Task: estimate the DFT-r2SCAN result for a Ga atom (bonded to 5 O; 2.89 Å from the defect) at interstitial H (charge +1; as a hydroxyl; nearest metals Zn at 2.3 Å, Zn at 2.3 Å, Zn at 2.5 Å, In at 2.6 Å and Ga at 2.9 Å) in amorphous InGaZnO4 (remark: such values missed their lab check; a learned potential made the glass).
Answer: ⁷¹Ga QCC (C_Q) 17.8 MHz and quadrupole asymmetry parameter η 0.40